| Compound | Symmetry | Case | Theory | Remark | Ordering energy by a learned potential's cluster expansion [meV per atom] |
|---|---|---|---|---|---|
| LiBiSe$_2$ | Fdd2, #43 | pair: Bi Li | PET-MAD, in a cluster expansion on structures that the potential relaxed and DFT didn't | from a poor fit | 2 |